Calculations on CuAsO4 (space group No. 15) with DFT (PBEsol) yield an elastic shear modulus of 20 GPa and an E of 49 GPa.
Calculations on the (0 2 1) face of Fe8PdGa7Te8O48 (space group No. 5) with DFT (r2SCAN) yield a surface formation energy of 1.03 J/m².
Calculations on Cu2CdSiTe2S2 (space group No. 42) with hybrid DFT (HSE06) yield a calculated direct band gap of 1.26 eV and a calculated energy gap including spin-orbit interaction of 1.14 eV.
Calculations on InSbTe3 (space group P21/m) with r2SCANh yield a volume per atom of 33.5 Å³ per atom.